DFT results

Formula  Space group  Functional  Remark  Net magnetic moment [μB/atom]
ThCr2Si2-type SrPd2Sb2  -  r2SCAN+rVV10  -  0.0
Y2ThURu4  I-42m  DFT (PBE)  -  0.0
Zr8H9  F-43m  r2SCAN meta-GGA  -  0.0
V6ReGe  Pm-3  r2SCAN meta-GGA  -  0.0
Mn2NCl  P-3m1  r2SCAN+U+rVV10  -  0.0
RuNb4N3H2  P-6m2  r2SCAN meta-GGA  -  0.0
V2Bi  I4/mmm  r2SCAN meta-GGA  the magnetic order is undecided  0.0
CuCo2S3  Cc  r2SCAN meta-GGA  -  0.0